Simulation summary

Q: What does r²SCAN give for the (21-31) surface of V3Mo3Si2 (space group R32)?
A: The specific surface energy is 2.98 J/m2.

Task: estimate the r²SCAN result for the (107) La3Rh4P4 surface (space group Immm, orthorhombic).
Answer: specific surface energy 1.07 J/m2

Task: estimate the r²SCAN result for the (100) ScAlN2 surface (space group Pmc21, orthorhombic).
Answer: specific surface energy 1.84 J/m2

Q: What does r²SCAN give for the (10-1) surface of SrRhBi (space group P21/c)?
A: The specific surface energy is 0.56 J/m2.

Q: What does r²SCAN give for the (113) surface of Fe2Co4GaSi (space group P4/mmm)?
A: The specific surface energy is 2.56 J/m2.

Q: What does r2SCAN+U give for the (110) RaCaCrF7 surface (space group P21/c, monoclinic) (spin-restricted)?
A: The specific surface energy is 0.48 J/m2.

Task: estimate the r²SCAN result for the (100) Cu3In2GaSe6 surface (space group C2, monoclinic).
Answer: specific surface energy 0.69 J/m2

Task: estimate the r2SCAN+rVV10 result for the (210) γ-S3O9 surface (space group Pna21, orthorhombic).
Answer: specific surface energy 0.12 J/m2

Q: What does r²SCAN give for the (010) surface of YAl7N8 (space group Cm)?
A: The specific surface energy is 2.09 J/m2.

Task: estimate the r²SCAN result for the (100) Ni7Pt surface (space group Fm-3m, cubic).
Answer: specific surface energy 2.43 J/m2

Task: estimate the r²SCAN result for the (100) surface of LiCuIn2Te4 (space group I-4).
Answer: specific surface energy 0.59 J/m2

Q: What does r²SCAN give for the (01-2) CdSnGeAsP surface (space group P1, triclinic)?
A: The specific surface energy is 0.50 J/m2.